Crystal	Symmetry	Functional	Calculated band gap [eV]
Ti2MoNbC4	P4mm, no. 99	DFT (LDA)	0.00